Simulation summary

Task: estimate the DFT (r2SCAN) result for Y6Ir5 (space group I4/mmm).
Answer: density 10.45 g/cm³, energy above competing phases 49 meV/atom, cohesive energy 6.30 eV/atom and states at Fermi level 0.41 per eV per atom

Task: estimate the rev-vdW-DF2 result for InAsSe₃ (space group Cmc2₁).
Answer: density 5.69 g/cm³ and energy above competing phases -6 meV/atom

Task: estimate the DFT (r2SCAN) result for cubic SrMn₇O₁₂.
Answer: density 5.45 g/cm³, energy above competing phases -13 meV/atom, cohesive energy 5.15 eV/atom and states at Fermi level 0.13 per eV per atom

Q: What does DFT (r2SCAN) give for MnIn3 (space group P42/mnm)?
A: The density is 7.09 g/cm³, the energy above competing phases is 26 meV/atom, the cohesive energy is 2.62 eV/atom and the states at Fermi level is 0.47 per eV per atom.

Q: What does DFT (r2SCAN) give for Ta₃Ni₄ (space group I4/mmm)?
A: The density is 13.49 g/cm³, the energy above competing phases is 30 meV/atom, the cohesive energy is 6.34 eV/atom and the states at Fermi level is 0.47 per eV per atom.

Q: What does r²SCAN+U give for Cu₃Co₃Te₂O₁₂ (space group I2₁3)?
A: The density is 6.14 g/cm³ and the energy above competing phases is 4 meV/atom.

Task: estimate the r²SCAN+rVV10 result for anti-Ruddlesden-Popper Ca4Sb2O (space group I4/mmm).
Answer: density 3.95 g/cm³, energy above competing phases -74 meV/atom and cohesive energy 4.35 eV/atom

Task: estimate the DFT (r2SCAN) result for CoSn2 (space group I4/mcm).
Answer: density 9.04 g/cm³, energy above competing phases 112 meV/atom, cohesive energy 3.64 eV/atom and states at Fermi level 0.29 per eV per atom

Task: estimate the r²SCAN+U result for MnSnO4 (space group Cmmm).
Answer: density 6.15 g/cm³ and energy above competing phases 57 meV/atom

Q: What does DFT (r2SCAN) give for ordered Hg₀.₂₅Zn₀.₇₅Te (space group Pmn2₁)?
A: The density is 6.26 g/cm³, the energy above competing phases is 10 meV/atom and the cohesive energy is 2.21 eV/atom.

Task: estimate the DFT (r2SCAN) result for Na2Mn3O7 (space group P-1).
Answer: density 3.98 g/cm³, energy above competing phases -63 meV/atom and cohesive energy 4.71 eV/atom

Q: What does r²SCAN+rVV10 give for LiCu₂SbS₄ (space group I-4)?
A: The density is 4.06 g/cm³, the energy above competing phases is 23 meV/atom and the cohesive energy is 3.65 eV/atom.

Q: What does DFT (r2SCAN) give for Sc5Ge3 (space group P63/mcm)?
A: The density is 4.57 g/cm³, the energy above competing phases is -107 meV/atom, the cohesive energy is 4.89 eV/atom and the states at Fermi level is 0.55 per eV per atom.

Task: estimate the DFT (r2SCAN) result for Ba3(AsO4)2 (space group R-3m).
Answer: density 5.57 g/cm³, energy above competing phases -171 meV/atom and cohesive energy 5.18 eV/atom
As measured, it has a density of 5.612 g/cm³ (trigonal).

Q: What does r²SCAN+U give for manganese orthotellurate (space group R-3)?
A: The density is 5.28 g/cm³ and the energy above competing phases is 9 meV/atom.
Experimentally, it has a density of 5.19 g/cm³ (Mg3TeO6 type, pycnometry).

Task: estimate the SCAN result for Ba₃As₁₄ (space group P2₁/c).
Answer: density 4.97 g/cm³

Task: estimate the DFT (r2SCAN) result for Co₃Al₂Ge₂ (space group Immm).
Answer: density 6.97 g/cm³, energy above competing phases 85 meV/atom, cohesive energy 4.41 eV/atom and states at Fermi level 0.36 per eV per atom

Task: estimate the r²SCAN+rVV10 result for K2BeS2 (space group Ibam).
Answer: density 2.18 g/cm³, energy above competing phases -46 meV/atom and cohesive energy 3.73 eV/atom

Q: What does r²SCAN+rVV10 give for ordered In₀.₇₅Ga₀.₂₅Bi (space group P-43m)?
A: The density is 8.02 g/cm³, the energy above competing phases is 85 meV/atom, the cohesive energy is 2.59 eV/atom and the states at Fermi level is 0.55 per eV per atom.

Q: What does DFT (r2SCAN) give for Rh₅AgZn₆ (space group Immm)?
A: The density is 10.35 g/cm³, the energy above competing phases is -4 meV/atom, the cohesive energy is 3.66 eV/atom and the states at Fermi level is 0.38 per eV per atom.

Task: estimate the DFT-PBEsol result for WC-type VN (space group P-6m2).
Answer: density 6.47 g/cm³, energy above competing phases -197 meV/atom and states at Fermi level 0.14 per eV per atom
Experiment gives VN (cubic, Fm-3m) a density of 6.04 g/cm³.

Q: What does DFT (r2SCAN) give for titanium monoselenide (space group Pnma)?
A: The density is 5.99 g/cm³, the energy above competing phases is 13 meV/atom, the cohesive energy is 4.87 eV/atom and the states at Fermi level is 0.25 per eV per atom.

Task: estimate the DFT (r2SCAN) result for Ta3Sn (space group Pm-3n).
Answer: density 14.82 g/cm³, energy above competing phases 0 meV/atom, cohesive energy 6.87 eV/atom and states at Fermi level 1.21 per eV per atom

Task: estimate the DFT-PBEsol result for Hf₅CuSn₃ (space group P6₃/mcm).
Answer: density 12.16 g/cm³, energy above competing phases -13 meV/atom and states at Fermi level 0.77 per eV per atom

Task: estimate the DFT (r2SCAN) result for Cs2Ba2O3 (space group P21/c).
Answer: density 5.02 g/cm³, energy above competing phases 29 meV/atom and cohesive energy 4.02 eV/atom

Task: estimate the r²SCAN+rVV10 result for SrBi₂O₆ (space group P-31m).
Answer: density 7.03 g/cm³, energy above competing phases 34 meV/atom and cohesive energy 4.23 eV/atom

Q: What does DFT (r2SCAN) give for ZnGaAsS (space group R3m)?
A: The density is 4.73 g/cm³, the energy above competing phases is 40 meV/atom and the cohesive energy is 3.21 eV/atom.

Q: What does DFT (r2SCAN) give for double perovskite LiLa₂OsO₆?
A: The density is 7.63 g/cm³, the energy above competing phases is -44 meV/atom and the cohesive energy is 6.18 eV/atom.

Q: What does r²SCAN+rVV10 give for CaRh₂O₄ (space group Pnma)?
A: The density is 6.86 g/cm³, the energy above competing phases is -53 meV/atom and the cohesive energy is 5.32 eV/atom.

Task: estimate the DFT (r2SCAN) result for scandium pyrogermanate (space group Fd-3m).
Answer: density 5.19 g/cm³, energy above competing phases -10 meV/atom and cohesive energy 5.99 eV/atom

Task: estimate the DFT (r2SCAN) result for NaMgRhH₆ (space group F-43m).
Answer: density 3.31 g/cm³, energy above competing phases -19 meV/atom and cohesive energy 2.85 eV/atom

Task: estimate the DFT (r2SCAN) result for SrTi(BO₃)₂ (space group R-3).
Answer: density 3.73 g/cm³, energy above competing phases 2 meV/atom and cohesive energy 6.61 eV/atom